KLiGeF6 in P312, trigonal by r2SCAN+rVV10 → calculated band gap 7.37 eV
Ni34Re3O40 in I4/mmm, tetragonal by r2SCAN+U → free path beyond which half of the heat is carried at 300 K by the Boltzmann equation in r2SCAN+U 183.3 nm, share of the heat-carrying phonons' scattering that is by four-phonon collisions at 300 K by the Boltzmann equation in r2SCAN+U 5.5 %
BiMg2FeO6 in R3, (2-1-16) surface by r²SCAN (remark: may be polar) → surface energy 1.13 J/m2
Ge4TeSe3 in R3m by r2SCAN+rVV10 → net magnetic moment 0.00 μB/atom
Y2MgGa2 in P4/mbm, tetragonal by r2SCAN with the coupling to phonons → Sommerfeld coefficient γ in r2SCAN, with any correction for spin-orbit coupling 9.16 mJ/(mol K²)
La2SiP in Cmcm, orthorhombic by r²SCAN → rise of the highest Raman-active line for 1% of linear compression 17.9 cm⁻¹
(010) Na6HgBi5 surface in Cmmm, orthorhombic by r²SCAN → work function 3.27 eV
GeSb2Te4 in R-3m, rhombohedral by HSE06+D3 → formation energy -0.12 eV/atom; vs measured: formation enthalpy -79.14 kJ/mol (layered tetradymite-like, 298 K, silver-saturated, extrapolated from 455-505 K, EMF of galvanic cells)
Ba6Rh2Ag in C2/m, monoclinic by r2SCAN+rVV10 → density 4.82 g/cm³, energy above competing phases 21 meV/atom, cohesive energy 3.31 eV/atom, states at Fermi level 0.54 per eV per atom
Ba3Sr3Sb2N2 in P63/mmc by a photodiode's simulation (drift-diffusion, with HSE06's gap and carriers and r2SCAN+rVV10's spectrum) → bandwidth-efficiency product 0.00 GHz, quantum efficiency at 980 nm 0.00 %
MgFeCrO4 in P4122 by r2SCAN+U → volume 10.3 Å³/atom
double perovskite Ba2InTaO6 by r²SCAN → density 7.73 g/cm³, energy above competing phases -71 meV/atom, cohesive energy 6.13 eV/atom
Y4AsS3 in Pm-3m, cubic by r²SCAN → density 4.96 g/cm³, energy above competing phases -2 meV/atom, cohesive energy 5.69 eV/atom, states at Fermi level 0.39 per eV per atom
Cu2GaBS4 in I-4, tetragonal by HSE (remark: without LO-TO splitting) → highest zone-center phonon frequency 637 cm-1
Hf2AlC MAX phase by r²SCAN → highest vibration at Γ, without the longitudinal shift 601 cm⁻¹
Zn2GaO2N in Cmc21, orthorhombic by r2SCAN with independent particles and HSE06's gap, at long wavelengths → long-wave birefringence by independent particles 0.021, long-wave refractive index by independent particles 2.04